Computed values

Q: What does a collision-limit estimate on r²SCAN-D4//PBE0-D3(BJ) with Lindemann falloff give for the gas-phase reaction SiF2(CH3)2 → SiF2CH3 + CH3 (remark: not checked against measurements)?
A: The log10 of an upper bound on the rate constant in s⁻¹ (300 °C, in 100 Pa of N2) is -15.8.

Q: What does a collision-limit estimate on r²SCAN-D4//PBE0-D3(BJ) with Lindemann falloff give for the gas-phase reaction Ti(N(CH3)2)3Cp → Ti(N(CH3)2)2Cp + N(CH3)2 (remark: not checked against measurements)?
A: The log10 of an upper bound on the rate constant in s⁻¹ (300 °C, in 100 Pa of N2) is -4.4.

Q: What does a collision-limit estimate on ωB97M-V//PBE0-D3(BJ) with Lindemann falloff give for the gas-phase reaction CH3CCCCH → CH2CCCCH + H (remark: not checked against measurements)?
A: The log10 of an upper bound on the rate constant in s⁻¹ (300 °C, in 100 Pa of N2) is -16.4.

Task: estimate the a collision-limit estimate on CCSD(T)//PBE0-D3(BJ) with Lindemann falloff result for the gas-phase reaction Ir(CH2CHCH2)(CO)3 → Ir(CH2CHCH2)(CO)2 + CO (remark: not checked against measurements).
Answer: log10 of an upper bound on the rate constant in s⁻¹ (300 °C, in 100 Pa of N2) 6.6

Q: What does a collision-limit estimate on PBE0-D3(BJ) with Lindemann falloff give for the gas-phase reaction Ru(cymene)(chd) → Ru(cymene) + chd (chd: 1,3-cyclohexadiene, cymene: p-cymene) (remark: not checked against measurements; the products need a change of spin)?
A: The log10 of an upper bound on the rate constant in s⁻¹ (300 °C, in 100 Pa of N2) is -10.7.

Q: What does a collision-limit estimate on ωB97M(2)//PBE0-D3(BJ) with Lindemann falloff give for the gas-phase reaction Al(N(CH3)2)2F → Al(N(CH3)2)(CH3N)F + CH3 (remark: not checked against measurements)?
A: The log10 of an upper bound on the rate constant in s⁻¹ (300 °C, in 100 Pa of N2) is -14.1.

Q: What does a collision-limit estimate on r²SCAN-D4//PBE0-D3(BJ) with Lindemann falloff give for the gas-phase reaction CH3C(CH2)CCH → CH2C(CH2)CCH + H (remark: not checked against measurements)?
A: The log10 of an upper bound on the rate constant in s⁻¹ (300 °C, in 100 Pa of N2) is -15.4.

Q: What does a collision-limit estimate on PBE0-D3(BJ) with Lindemann falloff give for the gas-phase reaction MoBr3 → MoBr2 + Br (remark: not checked against measurements)?
A: The log10 of an upper bound on the rate constant in s⁻¹ (300 °C, in 100 Pa of N2) is -15.8.